Calculated properties

With PBE0-D3(BJ)//ωB97X-D3(BJ), we obtain for the gas-phase bond fission of VO(OH) yielding V(OH) + O (remark: not checked against measurements) a bond dissociation energy at 0 K of 6.14 eV.
Calculations on the gas-phase dissociation SiMe2F → SiMeF + CH3 with CCSD(T)//ωB97X-D3(BJ) (remark: not checked against measurements) yield a bond dissociation energy at 0 K of 2.30 eV.
With PBE0-D3(BJ)//ωB97X-D3(BJ), we obtain for the gas-phase bond fission of SiHF$_3$ yielding SiHF$_2$ + F (remark: not checked against measurements) a bond dissociation energy at 0 K of 6.72 eV.
With PBE0-D3(BJ)//ωB97X-D3(BJ), we obtain for the gas-phase dissociation Sb(vinyl)Cl2 → SbCl2 + C2H3 (remark: not checked against measurements) a bond dissociation energy at 0 K of 2.76 eV.
Calculations on the gas-phase dissociation SnMeCl → SnMe + Cl with B2GP-PLYP-D3(BJ)//ωB97X-D3(BJ) (remark: not checked against measurements) yield a bond dissociation energy at 0 K of 3.97 eV.
Calculations on the gas-phase bond fission of SiF$_2$Cl$_2$ yielding SiFCl$_2$ + F with PBE0-D3(BJ)//ωB97X-D3(BJ) (remark: not checked against measurements) yield a bond dissociation energy at 0 K of 6.48 eV.
Calculations on the gas-phase dissociation SiCl2(OEt) → SiCl2 + OEt with CCSD(T)//ωB97X-D3(BJ) (remark: not checked against measurements; a structure keeps a stray imaginary mode) yield a bond dissociation energy at 0 K of 3.06 eV.
With PBE0-D3(BJ)//ωB97X-D3(BJ), we obtain for the gas-phase dissociation TeCl(OMe) → TeCl + OCH3 (remark: not checked against measurements) a bond dissociation energy at 0 K of 2.07 eV.
Calculations on the W(C$_2$H$_4$)(CO)$_4$ + CO dissociation channel of the isolated W(C$_2$H$_4$)(CO)$_5$ molecule with B2GP-PLYP-D3(BJ)//ωB97X-D3(BJ) (remark: not checked against measurements) yield a bond dissociation energy at 0 K of 1.69 eV.
With CCSD(T)//ωB97X-D3(BJ), we obtain for the gas-phase dissociation nBuSH → CH3CH2CH2CHSH + H (parent molecule: 1-butanethiol) (remark: not checked against measurements) a bond dissociation energy at 0 K of 3.98 eV.
Calculations on the W(CO)$_2$ + NH$_3$ dissociation channel of the isolated W(CO)$_2$(NH$_3$) molecule with r²SCAN-D4//ωB97X-D3(BJ) (remark: not checked against measurements) yield a bond dissociation energy at 0 K of 1.46 eV.
With PBE0-D3(BJ)//ωB97X-D3(BJ), we obtain for the gas-phase dissociation MoO2S → MoOS + O (remark: not checked against measurements) a bond dissociation energy at 0 K of 5.62 eV.
With PBE0-D3(BJ)//ωB97X-D3(BJ), we obtain for the gas-phase dissociation GeCl3(NSi2H6) → GeCl2(NSi2H6) + Cl (remark: not checked against measurements) a bond dissociation energy at 0 K of 3.84 eV.
With r²SCAN-D4//ωB97X-D3(BJ), we obtain for the gas-phase bond fission of YFCl$_2$ yielding YFCl + Cl (remark: not checked against measurements) a bond dissociation energy at 0 K of 5.29 eV.
Calculations on the InCl(NH$_2$) + NH$_2$ dissociation channel of the isolated InCl(NH$_2$)$_2$ molecule with PBE0-D3(BJ)//ωB97X-D3(BJ) (remark: not checked against measurements) yield a bond dissociation energy at 0 K of 2.85 eV.
With B2GP-PLYP-D3(BJ)//ωB97X-D3(BJ), we obtain for the gas-phase dissociation ZnH(OMe) → Zn(OMe) + H (remark: not checked against measurements) a bond dissociation energy at 0 K of 3.35 eV.